First-principles data

DFT (PBEsol) run on monoclinic strontium orthosilicate, hydrogen on the oxygen site (H_{O}) (site 3 of 4), 1/16 substitution finished: total spin magnetic moment of the cell = 1 μB, largest single-site spin moment (m_max) = 0.119 μB
DFT (PBEsol) run on ordered Cs₂Cd₀.₅Zn₀.₅Pb (space group C2/m, no. 12), mercury on the zinc site (Hg_{Zn}), 1/4 substitution finished: energy of substitution = -0.50 eV